Simulation summary

When Cd on Ga's site next to F on N's site in wurtzite GaN (P63mc) (charge 0, spin 1/2, about C1 symmetry) is calculated with PBEsol on HSE06 geometries (remark: this charge is never the stable one), the net spin magnetization summed over all Cd sites is 0.10 electrons, the net spin magnetization summed over all F sites is 0.11 electrons, the net spin magnetization summed over all Ga sites is 0.38 electrons and the net spin magnetization summed over all N sites is 0.41 electrons.

We ran r²SCAN on the 60 Ga atoms in amorphous In-Ga oxide (In:Ga = 1:5) (defect-free, quenched sample 5) (remark: not checked against measurements; a learned potential made the glass) and found that its average initial-state Ga 1s binding energy shift of the 34 atoms coordinated by 4 O, relative to the average over all Ga atoms is 0.03 eV and its average initial-state Ga 1s binding energy shift of the 25 atoms coordinated by 5 O, relative to the average over all Ga atoms is -0.05 eV.

We ran DD-r2SCAN on substitutional tungsten on the titanium site in rutile TiO2 (P42/mnm, no. 136) (total spin moment of 1 μB in the +1 charge state and 2 μB in the 0 charge state) (remark: depends on the cell's size; the host also self-traps holes; such values missed their lab check) and found that its vertical PL energy, valence band hole captured by the defect at q = 0 is 2.31 eV.

When an O atom (bonded to 1 In, 1 Ga and 1 Zn; 3.67 Å from the defect) at an O vacancy (charge +2; the missing O was bonded to 1 In and 2 Ga; nearest metals In at 1.9 Å, Ga at 2.5 Å, Ga at 2.6 Å, Ga at 3.0 Å and Ga at 3.3 Å) in amorphous In-Ga-Zn oxide (In:Ga:Zn = 2:3:1) is calculated with HSE06 on r2SCAN geometries (remark: such values missed their lab check; a learned potential made the glass), the ¹⁷O quadrupolar coupling constant C_Q is 5.17 MHz.

We ran LAK on r2SCAN geometries on GaN (hexagonal, P63mc) with 2.78% Zr occupancy on the Ga site (1.2×10²¹ cm⁻³) (periodic dopants in charge state q = 0, undoped lattice parameters from r2SCAN, w/o SOC) (remark: not checked against measurements) and found that its centroid of the lowest Zr d-derived conduction-band level above the VBM is 4.30 eV, its lower edge of the lowest Zr d band in the conduction band relative to the VBM is 4.20 eV, its lowest Zr d conduction-band resonance, upper edge above the VBM is 4.40 eV, its filling of the lowest Zr d level in the conduction band is 0.0 % and its localization on Zr of the lowest Zr d level in the CB is 70 %.

When a surface Ir atom (bonded to 9 Ir, and to Br of the adsorbate; 1.2 Å below the adsorbate-free surface's top heavy atom; one of 2 alike) beside intact adsorbed SiBr4 on Ir(111)-(2×2)-O (θ = 1/4, fcc sites) (surface concentration Γ = 0.98 nm⁻²) is calculated with r2SCAN ΔSCF on r2SCAN+rVV10 geometries (remark: its lab check passed, but had no case like this; at best metastable, as a reacted form is lower), the Ir 4f7/2 binding energy (referenced to the Fermi level, calibrated to one measured line) is 60.46 eV, the Ir 4f7/2 chemical shift referenced to the substrate's own Ir 4f7/2 line is -0.35 eV, the Ir 4f7/2 CLS in the initial-state approximation, relative to the substrate peak is -0.43 eV and the final-state component of the Ir 4f7/2 CLS (referenced to the substrate line) is 0.08 eV.

We ran PBEsol on rescaled r2SCAN geometries on cleavage along the (111) plane of cubic BeSe (F-43m, no. 216) (interlayer spacing 2.24 Å at the cut, Be termination on one face and Se on the other) (remark: not checked against measurements) and found that its ideal cleavage strength (rigid separation, estimated at the opening where the r2SCAN stress peaks) is 18.8 GPa.

We ran harmonic transition-state theory on RPBE//rev-vdW-DF2 on cleavage of Si3H8* into SiH3SiH2SiH2* + H* on a tetragonal MoSi2(112) slab terminated by Si and pre-covered by 2.4 (CH3)3CN per nm² (supercell area of 1.65 nm²) (remark: the reactant is unbound in this method, so this means little) and found that its base-10 logarithm of the forward reaction rate constant in s⁻¹ at 200 °C is -3.0, its base-10 logarithm of the forward reaction rate constant in s⁻¹ at 300 °C is -0.6 and its base-10 logarithm of the forward reaction rate constant in s⁻¹ at 400 °C is 1.2.